Calculated properties

| Compound | Space group | Case | Functional | Remark | Result |
|---|---|---|---|---|---|
| AlAs | F4̄3m | As-site S at the 30° Al-core Shockley partial, Burgers vector 1/6⟨112⟩, line along ⟨110⟩, glide plane (111), core structure: glide set, with its core atoms paired along the line, one defect per 16.1 Å of line | HSE06 on r²SCAN geometries | the same calculation in r2SCAN missed its lab check in Si; includes the potential of a charged line, which depends on the cell | Eb to the dislocation (q = +1, Eb > 0 attractive) 0.54 eV |
| CH3NC(CH)N adsorbed on Al/Cu-terminated θ-CuAl2(101) | - | - | r²SCAN+rVV10//rev-vdW-DF2 | the same calculation in rev-vdW-DF2 missed its lab check | ΔEf (vs. CH₄(g), NH₃(g), H₂(g)) 3.25 eV |
| beta-Si₃N₄ | - | vacancy–phosphorus complex (V_{N}–P_{Si}), 3-fold Si-coordinated N site, mean distance 1.74 Å, total magnetic moment 0 μB for q = -2 and 1 μB for q = -3 | r²SCAN | it has rearranged away from the named sites; other motions may carry the capture; such barriers missed their lab check, and real ones can be far lower | Marcus-theory energy barrier to hole capture, initial charge -3 0.79 eV |
| adsorbed AlH(CH₃) on dmap-precovered (2.4 nm⁻²) Al/Ni-terminated NiAl(110) | - | 1.64 nm² cell, dmap: 1-dimethylamino-2-propoxide | rev-vdW-DF2 | this method missed its lab check on clean surfaces; the layer has a lower arrangement that the search missed; the clean surface's cell may differ in width | E_ads − E_ads(clean surface), positive if weaker -0.60 eV |
| interstitial H in amorphous In-Sn-O with an In/Sn atomic ratio of 5/1 | - | model 2 (155 atoms/cell) | r²SCAN + transition-state theory | a learned potential made the glass; the activation energy is too high, to judge by measurements on In-Ga-Zn oxides | log₁₀ Dq (cm² s⁻¹), q = +1, at 100 °C -21.3; log₁₀ Dq (cm² s⁻¹), q = +1, at 200 °C -17.3; log₁₀ Dq (cm² s⁻¹), q = +1, at 300 °C -14.7; log₁₀ Dq (cm² s⁻¹), q = +1, at 400 °C -12.9 |
| added Ag atom in a-SiBCN (8% H) | - | q = +1, midgap Fermi level, mean over the most stable site in each supercell | DD-PBE0 on r²SCAN geometries | not checked against measurements; the glass is a bond-switching model; the guest binds to a flaw of the glass in some cells; the glass settled further in some cells | E_sol vs. isolated Ag atom -1.50 eV |
| Ga-Zn-O in the amorphous phase (Ga:Zn at. ratio 1:2) | - | O atom (neighbours Ga at 1.81 Å (which has 3 O), Ga at 1.85 Å (4 O), Zn at 1.92 Å (3 O); 2.54 Å from the defect) at an O vacancy (charge 0; the missing O was bonded to 3 Ga and 1 Zn; nearest metals Ga at 1.6 Å, Ga at 1.7 Å, Ga at 2.1 Å, Zn at 2.4 Å and Ga at 3.1 Å), 1 eV line broadening, absolute energy scale set by the measured peak of ZnO | r²SCAN with a full core hole | such values missed their lab check; a learned potential made the glass | O K-edge onset energy (σ = 0.25 Mb) 532.43 eV; intensity-weighted mean energy of the O K-edge absorption (528–548 eV) 539.09 eV; O K-edge XAS peak position (1st of 4 peaks) 534.7 eV; photon energy of O K-edge absorption peak 2 of 4 536.8 eV; position of the 3rd of 4 oxygen K-edge X-ray absorption peaks 542.8 eV; E_peak (O K-edge XAS, peak 4 of 4) 546.2 eV |
| pristine anatase TiO₂(101) surface | - | band of the Ti-O stretch of O bonded to Hf and two Ti (mixed with the symmetric Hf-O stretch of O bonded to Hf and two Ti; one mode per cell) at the reacting site after the step HfCl4 → HfCl3* + Cl*, simulation cell of 1.2 nm² | rev-vdW-DF2 | not checked against measurements; the product may have lower forms | infrared band strength per cell for out-of-plane polarisation 130 km/mol |
| (110) facet of CuCl | - | reaction Cu* + Cl* + NMe3(g) → Cu vacancy + CuCl(NMe3)(g) at a top Cu atom (originally bonded to 3 Cl), cell area 1.60 nm² | r²SCAN+rVV10 | not checked against measurements; the whole slab distorted, so it may not be the real surface | total reaction energy per atom removed 0.87 eV |
| Ta2C | P-3m1 | Ga on Ta's site | PBEsol on r²SCAN geometries | not checked against measurements | solution energy of Ga relative to bulk Ga and bulk Ta 2.72 eV |
| AlN(0001), with three F for every four top Al atoms | - | etch step *AlF2 + *N + HF(g) + H2O(g) → *AlF2-F + *N-H + H2O(g) (HF splitting its H-F bond over AlF2 and N, with H2O as the proton's relay), 1.00 nm² cell | r²SCAN+rVV10 | not checked against measurements; a barrierless path may exist; a higher saddle may lie on the way; a lower path may exist; other bonds change too; the polar slab has an unscreened field; the saddle covers only a later part of the step | effective barrier (largest energy rise from an earlier to a later state along the pathway, including desorption) 3.86 eV |
| a-Si₂N₂O with coverages of 1.7 nm⁻² for NH₂, 3.4 nm⁻² for OH and 3.4 nm⁻² for NH | - | etch step (*N)(*O)2Si(NH2) + HF(g) + H2O(g) → (*O)2SiF(NH2) + *NH + H2O(g) (HF breaking the Si-N back bond, with H2O as the proton's relay), 1.18 nm² slab cell, reaction at the Si with starting bonds of 1.63 and 1.64 Å to O and 1.71 and 1.72 Å to N, of which the 1.72 Å one is cleaved | HSE06-D3(BJ)//r²SCAN+rVV10 | r2SCAN+rVV10 missed its lab check on barriers; a higher saddle may lie on the way; its edge-sharing tetrahedra may be unusually reactive; one patch of a glass that a learned potential made; one site of one small amorphous model; the surface is metastable, as it has a lower form | ΔE‡ relative to the adsorbed reactants 1.42 eV; transition-state energy relative to the separated reactants -0.16 eV; Ea,rev (from an intermediate) 1.03 eV |
| amorphous In-Ga-Zn oxide (In:Ga:Zn = 1:1:2) | - | O atom (bonded to 1 In, 1 Ga and 2 Zn; 2.49 Å from the defect) at interstitial H (charge -1; as H on metal; nearest metals Ga at 1.7 Å, Zn at 1.8 Å, Zn at 2.3 Å, Ga at 2.4 Å and Ga at 3.5 Å) | r²SCAN | not checked against measurements; a learned potential made the glass; usually not the lowest form at this charge; without the cell's charged background, about 0.2 eV higher per unit of positive charge; with the core hole its sign may differ | O 1s binding energy shift without final-state effects, relative to the O average in the defect-free film 0.06 eV; O 1s binding energy shift in the initial-state approximation, relative to the same atom without the defect -0.38 eV |
| Q³ α-cristobalite SiO₂(101) surface (4.9 SiOH nm⁻²) | - | band of the Mo-O stretch of O bonded to Mo and Si (mixed with the Si-O stretch of O bonded to Mo and Si; one mode per cell) at the reacting site before the step O-MoCl4* + SiH4 → O-MoHCl3* + SiH3Cl (earlier: MoCl5 binds at O-H and loses Cl as HCl), simulation cell of 1.6 nm² | r²SCAN+rVV10 | - | bond length averaged over the stretching bonds 1.791 Å; axial component of the bond's Cartesian interatomic force constant 28.7 eV/Å²; participation of the named motion in the band 40 % |
| initial complex formed between MoOCl₃ and N₂H₄ in the gas phase before protolytic cleavage to MoO(NH₂NH)Cl₂ and HCl | - | S = 1/2 | ωB97X-D3(BJ) | - | d(Mo–Cl) for the bond broken by the reaction 2.32 Å; MBO(Mo–Cl) for the bond broken during the reaction 0.93; d(H–N) for the bond broken by the reaction 1.02 Å; MBO(H–N) for the bond broken during the reaction 0.98; r(Mo–N) for the bond made in the reaction 2.22 Å; bond order (Mayer) of the Mo–N bond formed on going from reactants to products 0.56 |
| m-HfO₂ | - | oxygen–tin complex (Oᵢ–Sn_{Hf}), charge -1, spin 1/2, about C1 symmetry, nucleus: O with 1 O at 2.04 Å and 3 Hf at 2.08 to 2.20 Å, 2.04 Å from the atom with the most spin | r²SCAN on HSE06 geometries | this charge is never the stable one; in a test radical the isotropic part was over 25% off the all-electron value | a_iso(¹⁷O) -70.0 MHz; anisotropic ¹⁷O hyperfine coupling constant b (A∥ = a + 2b) -63.2 MHz |
| H₂* + Cl* → HCl* + H* over Rh(211) at an Cl precoverage of 5.6 per nm² | - | A = 1.07 nm² | rev-vdW-DF2 | - | TS bond distance of the cleaving H–H bond 1.77 Å; r(H···Cl) of the newly forming bond in the transition structure 1.33 Å; abs(ν_imag) at the TS, rigid slab 47 cm⁻¹; q_ads(TS), net Bader charge -0.05 e; ΔE_ZPE‡ for the forward reaction -0.04 eV |
| monoclinic ZrO₂ | - | sulfur interstitial, ground-state configuration along the migration path | r²SCAN | a rival form or path lies close; not checked against measurements | lowest principal value of the elastic dipole tensor for q = +2, EF = E_VBM (positive = expansive) 8.6 eV; intermediate principal value of the elastic dipole tensor (positive = expansive) for charge state +2, Fermi level at the VBM 11.7 eV; highest elastic dipole principal value for the defect with charge +2, Fermi level at the top of the valence band (expansion positive) 19.5 eV |
| wurtzite GaN | P6₃mc | zinc–arsenic complex (Zn_{Ga}–As_{N}), charge 0, spin 1/2, about Cs symmetry, nucleus: Ga with 4 N at 1.93 to 1.97 Å, 3.24 Å from the atom with the most spin | HSE | - | e²qQ/h for ⁶⁹Ga -8.41 MHz; asymmetry parameter of the electric-field-gradient (EFG) tensor 0.53; net unpaired spin inside the atomic Voronoi polyhedron -0.001 electrons; l = 0 projected spin population in the atom's PAW sphere -0.001 electrons |
| PtAl₂ | Fm3̄m | fluorite structure, uniaxial compression along [110], other stress components relaxed | r²SCAN | - | small-strain Young's modulus 124 GPa |
| In-Zn-O in the amorphous phase (In:Zn at. ratio 1:1) | - | Zn atom (bonded to 4 O; 2.86 Å from the defect) at interstitial H (charge +1; as a hydroxyl; nearest metals Zn at 2.5 Å, Zn at 2.5 Å, In at 2.6 Å, Zn at 2.9 Å and Zn at 2.9 Å) | r²SCAN | such values missed their lab check; a learned potential made the glass | C_Q (e²qQ/h) of ⁶⁷Zn 26.8 MHz; EFG tensor asymmetry 0.46 |
| CH₃CH(CH₃)N on Co/Si-terminated CoSi₂(110) | - | - | rev-vdW-DF2 | this method missed its lab check | ΔEf (vs. CH₄(g), NH₃(g), H₂(g)) 1.01 eV |
| amorphous InGaZnO4 with 6.9 OH per nm² | - | O atom (in Cl2HOTi; bonded to H and Ti, and to Ga of the surface) of the adsorbed product of the step O-TiCl3* + H2O → O-TiCl2(OH)* + HCl (earlier: TiCl4 binds at O-H and loses Cl as HCl), coverage 0.86 per nm² | r²SCAN+rVV10 | one small patch, and a learned potential made the glass; the surface is metastable, as it has a lower form; the product may have lower forms | length of the O–H bond 0.96 Å; length of the O–Ti bond 2.00 Å; oxygen–gallium bond distance to the surface 1.92 Å; height above the topmost non-hydrogen atom of the adsorbate-free surface 0.7 Å |
| gaseous SnH2(OMe)2 | - | name: dihydridodimethoxotin | binary-encounter-Bethe (BEB) theory on G0W0 levels//ωB97X-D3(BJ) | not checked against measurements | Maxwellian EII rate coefficient at kT_e = 2 eV 2.7e-16 m³/s; Maxwellian EII rate coefficient at kT_e = 3 eV 2.5e-15 m³/s; Maxwellian EII rate coefficient at kT_e = 5 eV 1.7e-14 m³/s; Maxwellian EII rate coefficient at kT_e = 10 eV 9.5e-14 m³/s |